Compound	Space group	System	Method	Result
calcite-type GaBO3	R-3c	F on O's site	the study of a defect in HSE06 (on r2SCAN's structures)	HSE06 dopant donor ionization energy E$_C$ − E$_D$ 0.31 eV; HSE06 acceptor ionisation energy of the defect, measured from the top of the valence band 5.95 eV; HSE06 ionization energy of the deepest defect level, measured from the nearer band edge 0.31 eV
burnt lime	-	La$_{\mathrm{Ca}}$ center	the study of a defect in HSE06 (on r2SCAN+rVV10's structures)	HSE06 dopant donor ionization energy E$_C$ − E$_D$ 0.11 eV; HSE06 ionization energy of the deepest defect level, measured from the nearer band edge 0.11 eV